Simulation summary

compound	space group	system	expt.	method	remark	result
C2 Mo1 Ta1 V1	R3m, No. 160	-	-	PW91	-	electronic density of states near the Fermi level (within about 0.2 eV) 0.652 states/eV per atom
O6 Pb2 Ti1 Zr1	Fm3̄m, No. 225	-	PbZr0.5Ti0.5O3 (alloy): bulk modulus = 76 GPa (ceramic, sample possibly porous)	PBE	doubtful: the cell is unstable against strain in DFT	bulk modulus 165 GPa
ordered Sn₀.₂₅Si₀.₇₅O₂	C2, No. 5	in the GeSi₃O₈ lattice	-	PBEsol	doubtful	electron effective mass 0.70 m₀
C3 Si1 Ta4	P6₃/mmc, No. 194	-	-	PBE+rVV10L	doubtful: it includes the strain energy of another functional's geometry	enthalpy of formation -0.6 eV per atom